amorphous In-Ga-Zn oxide (In:Ga:Zn = 1:4:1), Zn atom (neighbours O at 1.88, 1.93, 2.04 and 2.09 Å; nearest metal Ga at 2.93 Å; 2.67 Å from the defect) at an O vacancy (charge +2; the missing O was bonded to 2 Ga and 1 Zn; nearest metals Ga at 2.0 Å, Ga at 2.3 Å, Ga at 2.6 Å, Zn at 2.7 Å and In at 3.4 Å); HSE06 on r2SCAN geometries (remark: such values missed their lab check; a learned potential made the glass; includes a lasting rearrangement of the glass); quadrupole coupling C_Q of ⁶⁷Zn 27.7 MHz; field-gradient asymmetry η 0.85